First-principles data

With DFT (r2SCAN), we obtain for Al3Pd12Sb [P4/mmm] a Sb-site Vzz of 4.13 ×10²¹ V/m², a Sb quadrupolar asymmetry parameter ηQ of 0.00, a magnitude of the Sb quadrupole coupling constant of 54.2 MHz and a frequency of the uppermost Sb NQR line of 16.3 MHz.
With DFT (r2SCAN), we obtain for AgBaF6Zn [C2] a Zn-site Vzz of 2.73 ×10²¹ V/m², a Zn quadrupolar asymmetry parameter ηQ of 0.85, a magnitude of the Zn quadrupole coupling constant of 8.06 MHz and a frequency of the uppermost Zn NQR line of 2.19 MHz.
With r2SCAN+rVV10, we obtain for AgSe3SrY [C2/m] an Y-site Vzz of 1.32 ×10²¹ V/m² and an Y quadrupolar asymmetry parameter ηQ of 0.20.
With DFT (r2SCAN), we obtain for BrCl2Li3 [Fdd2] a Br-site Vzz of -0.87 ×10²¹ V/m², a Br quadrupolar asymmetry parameter ηQ of 0.20, a magnitude of the Br quadrupole coupling constant of 6.52 MHz and a frequency of the uppermost Br NQR line of 3.28 MHz.
With DFT (r2SCAN), we obtain for AgAlF6Sr [P-31c] an Al-site Vzz of -0.036 ×10²¹ V/m², an Al quadrupolar asymmetry parameter ηQ of 0.00, a magnitude of the Al quadrupole coupling constant of 0.126 MHz, a frequency of the uppermost Al NQR line of 0.038 MHz, a F-site Vzz of 5.79 ×10²¹ V/m² and a F quadrupolar asymmetry parameter ηQ of 0.82.
With r2SCAN+rVV10, we obtain for Y3GaS [P21/m] a Ga-site Vzz of 2.23 ×10²¹ V/m², a Ga quadrupolar asymmetry parameter ηQ of 0.53, a magnitude of the Ga quadrupole coupling constant of 9.21 MHz, a frequency of the uppermost Ga NQR line of 4.81 MHz, a S-site Vzz of -1.05 ×10²¹ V/m² and a S quadrupolar asymmetry parameter ηQ of 0.05.
Calculations on Ag2Bi2O6Pd [C2/m] with DFT (r2SCAN) yield an Ag-site Vzz of -22.0 ×10²¹ V/m², an Ag quadrupolar asymmetry parameter ηQ of 0.08, a Bi-site Vzz of 34.3 ×10²¹ V/m², a Bi quadrupolar asymmetry parameter ηQ of 0.57, a magnitude of the Bi quadrupole coupling constant of 350 MHz and a frequency of the uppermost Bi NQR line of 56.8 MHz.
Calculations on GaIrSe3 [Pnma] with DFT (r2SCAN) yield a Ga-site Vzz of 1.84 ×10²¹ V/m², a Ga quadrupolar asymmetry parameter ηQ of 0.72, a magnitude of the Ga quadrupole coupling constant of 7.59 MHz and a frequency of the uppermost Ga NQR line of 4.11 MHz.